Computed values

CaPd2PSb (I4mm); DFT-r2SCAN; volumetric mass density: 6.860 g/cc; ⟨dNN⟩: 2.614 Å; unit-cell parameter a: 4.322 Å; cell length c: 10.51 Å; mean distance between the antimony site and the 5 closest atoms: 2.654 Å
YAu₂Al (Fm3̄m); DFT-r2SCAN; volumetric mass density: 10.82 g/cc; ⟨dNN⟩: 2.940 Å; unit-cell parameter a: 6.789 Å; mean distance between the yttrium site and the 8 closest atoms: 2.940 Å